DFT results

DFT-LDA gives the (100) surface of indium monoiodide (InI) in Cmcm, orthorhombic (9.5 Å thin film) (remark: doubtful: it includes the strain energy of another functional's geometry) a surface energy per unit area of 0.2 J m-2. CHGNet 0.3.0+D3(BJ) (machine-learned potential) gives a wurtzite indium(III) phosphide(11-20) slab (4.1 Å thin film) a surface energy per unit area of 0.4 J m-2. As measured, InP (F-43m) has a surface energy of 0.86 J/m² ((110) face, fracture surface energy). PBE+D3(BJ) predicts that the (100) surface of CdSb₂ (cadmium antimonide) in Pna2₁, orthorhombic (11.3 Å thin film) (remark: doubtful: it includes the strain energy of another functional's geometry) has a surface energy per unit area of 0.4 J m-2. GGA-PBE gives a Ge₂SiC(11-20) slab in P3m1, trigonal (7.2 Å thin film) a surface energy per unit area of 0.6 J m-2. GGA-PBE predicts that the (100) surface of PtPdF₈ (platinum palladium fluoride) in C2, monoclinic (6.7 Å thin film) has a surface energy per unit area of 0.4 J m-2. r²SCAN+rVV10 predicts that the (11-20) surface of Ti-Cr-Fe-Ni compound Ti₄CrFe₂Ni in R3m, rhombohedral (10.6 Å thin film) (remark: doubtful: it includes the strain energy of another functional's geometry) has a surface energy per unit area of 2.9 J m-2. GGA-PBEsol gives the (010) surface of ZrTi₂N₃ (zirconium titanium nitride) in Immm, orthorhombic (4.4 Å thin film) a surface energy per unit area of 1.5 J m-2. GGA-PBE predicts that the (001) surface of FeB-type YNi in Pnma (13.5 Å film) (remark: doubtful: it includes the strain energy of another functional's geometry) has a surface energy per unit area of 1.3 J m-2. DFT-LDA predicts that the (100) surface of niobium diarsenide (NbAs₂) in C2/m, monoclinic (8.2 Å thin film) (remark: doubtful: it includes the strain energy of another functional's geometry) has a surface energy per unit area of 1.7 J m-2. GGA-PBEsol gives an ordered Ga₀.₅Al₀.₅N(11-20) slab in R-3m, rhombohedral (7.3 Å thin film) a surface energy per unit area of 2.7 J m-2. GGA-PBE gives a FeB-type titanium monosilicide(010) slab (9.1 Å thin film) a surface energy per unit area of 1.9 J m-2. GGA-PBE gives the (110) surface of MgO in Fm-3m (9.0 Å film) a surface energy per unit area of 2.2 J m-2. In the lab, MgO (Fm-3m) shows a mean surface energy of 1 J/m² (298 K, in vacuum). r²SCAN+rVV10 predicts that the (001) surface of Hf-Cd compound Hf₂Cd in I4/mmm, tetragonal (13.7 Å thin film) has a surface energy per unit area of 2.9 J m-2. revTPSS predicts that the (10-10) surface of Li-Ba-Bi compound LiBaBi in P-62m, hexagonal (7.3 Å thin film) (remark: doubtful: it includes the strain energy of another functional's geometry) has a surface energy per unit area of 0.6 J m-2. GGA-PBE gives the (10-10) surface of HgTe in P3221 (5.5 Å film) a surface energy per unit area of 0.3 J m-2. PBEsol+U+D3 gives the (100) surface of lanthanum copper oxysulfide (LaCuOS) in P4/nmm, tetragonal (8.0 Å thin film) (remark: doubtful: it includes the strain energy of another functional's geometry) a surface energy per unit area of 1.2 J m-2.